Compound	System	Method	Remark	Molecular adsorption energy (negative if bound) [eV]
a-SiO$_{2}$ (4.1 OH/nm²)	trimethylaluminium adsorbed on a full inhibitor layer of acetic acid (bound by AcOH + OH* → C2H3O2* + H2O; 3.4 per nm²), 1.45 nm² periodic slab model	optB88-vdW//r2SCAN+rVV10	not checked against measurements; one patch of a glass that a learned potential made; the slab has a lower form	-1.25
TiN (100), bare	bis(cyclopentadienyl)ruthenium adsorbed on a full inhibitor layer of butylphosphonic acid (bound by BuPO3H2 → PC4H10O3* + ½ H2; 5.6 per nm²), 1.78 nm² periodic slab model	r2SCAN+rVV10	not checked against measurements; its electronic state is in doubt	-0.45
a-Al$_{2}$O$_{3}$ (7.2 OH/nm²)	MoO2Cl2 adsorbed on a full inhibitor layer of 1,2,4-triazole (bound by triazole + OH* → C2H2N3* + H2O; 2.7 per nm²), less one molecule per cell,, 1.11 nm² periodic slab model	rev-vdW-DF2//r2SCAN+rVV10	not checked against measurements; one patch of a glass that a learned potential made; the slab has a lower form	-1.25
amorphous Si3N4 with 4.3 NH2 and 4.3 NH per nm²	1,2-ethanedithiol adsorbed, 1.16 nm² cell	rev-vdW-DF2//r2SCAN+rVV10	not checked against measurements; one patch of a glass that a learned potential made; the slab has a lower form	-0.74
pristine W(110)	HfI4 adsorbed on a full inhibitor layer of (dimethylamino)trimethylsilane (bound by SiMe3(NMe2) → SiC5H14N* + ½ H2; 2.0 per nm²), 1.48 nm² periodic slab model	rev-vdW-DF2//r2SCAN+rVV10	not checked against measurements; it binds more strongly between the inhibitors	-0.41
pristine Mo(110)	MoCl5 adsorbed on a full inhibitor layer of ethanethiol (bound by EtSH → C2H5S* + ½ H2; 5.9 per nm²), less one molecule per cell,, 1.54 nm² periodic slab model	r2SCAN+rVV10	not checked against measurements; the inhibitors move aside, over an unknown barrier	-3.95
bare amorphous HfO2	MoCl5 adsorbed on a full inhibitor layer of aniline (bound by aniline → C6H6N* + H*; 1.7 per nm²), 1.19 nm² cell	HSE06-D3(BJ)//r2SCAN+rVV10	not checked against measurements; includes a rearrangement of the surface; one patch of a glass that a learned potential made	-2.78
bare Ru(0001)	RuO4 adsorbed on a full inhibitor layer of N,N-dimethylaniline (bound by PhNMe2 → C8H10N* + ½ H2; 1.9 per nm²), 1.57 nm² cell	optB88-vdW//r2SCAN+rVV10	not checked against measurements; its electronic state is in doubt	-2.31
pristine Cu(111)	(diisopropylamino)silane adsorbed on a full inhibitor layer of butanethiol (bound by BuSH → C4H9S* + ½ H2; 6.1 per nm²), less one molecule per cell,, 1.48 nm² periodic slab model	r2SCAN+rVV10	not checked against measurements	-0.54